Calculations on monoclinic Y3Rh7As4 (yttrium rhodium arsenide) (C2/m, no. 12) with r²SCAN yield a plasma frequency of 2.56 eV, a rms Fermi velocity of 2.68 ×10⁵ m/s, a resistivity times mean free path of 21.9 ×10⁻¹⁶ Ω m², a lowest plasma frequency of 2.13 eV, a highest plasma frequency of 2.99 eV and a resistivity times mean free path along best axis of 16.7 ×10⁻¹⁶ Ω m².